First-principles data

According to r²SCAN and r²SCAN+rVV10, Zn₂CdTe₃ (space group #9) has a largest ωLO among the polar modes of 200 cm-1.
According to r²SCAN, Ba6Mg11F34 (space group P-1) has a largest ωLO among the polar modes of 586 cm-1.
According to r²SCAN+U and HSE06, V₂AlScO₆ (space group #1) has a largest ωLO among the polar modes of 776 cm-1.
According to r²SCAN and r²SCAN+rVV10, Bi2Hg3S2Cl8 (space group C2/m) has a largest ωLO among the polar modes of 355 cm-1.
According to r²SCAN and HSE06, GdK₃Si₂O₇ (space group #193) has a largest ωLO among the polar modes of 1039 cm-1.
According to r²SCAN+U, Mo₃Mg₂O₈ (space group #186) has a largest ωLO among the polar modes of 855 cm-1.
At the r²SCAN level, LaCrO₅H (space group #14) shows a largest ωLO among the polar modes of 3718 cm-1.
At the r²SCAN and HSE06 level, europium hydride chloride (EuHCl) (space group #129) shows a largest ωLO among the polar modes of 1050 cm-1.
According to r²SCAN+U and HSE06, NiTiTaO6 (space group P42nm) has a largest ωLO among the polar modes of 798 cm-1.
According to r²SCAN, β-sodium bisulfate has a largest ωLO among the polar modes of 3235 cm-1.
At the r²SCAN and r²SCAN+rVV10 level, C2H6N4O4PRb (space group Fdd2) shows a largest ωLO among the polar modes of 3564 cm-1.
At the r²SCAN level, MgBi₂O₄ (space group #135) shows a largest ωLO among the polar modes of 686 cm-1.
At the r²SCAN and r²SCAN+rVV10 level, Ag2CdSnSeS3 (space group Cm) shows a largest ωLO among the polar modes of 353 cm-1.
At the r²SCAN and r²SCAN+rVV10 level, CuBa₂O₂Br (space group #166) shows a largest ωLO among the polar modes of 688 cm-1.
At the r²SCAN level, AgBaF₅ (space group #2) shows a largest ωLO among the polar modes of 617 cm-1.
According to PBEsol+U, RuCuLa₂O₆ (space group #12) has a largest ωLO among the polar modes of 662 cm-1.